Computed values

Crystal & System & Method & Complex binding energy (($\mathrm{La_{Hf}}$–$\mathrm{Mg_{Hf}}$)$^{3-}$ from $\mathrm{La_{Hf}}^{1-}$ + $\mathrm{Mg_{Hf}}^{2-}$, > 0 is attractive) [eV] \\
\hline
ferroelectric orthorhombic HfO$_2$ & magnesium–lanthanum defect pair (MgHf–LaHf) & HSE06 hybrid DFT & -0.20 \\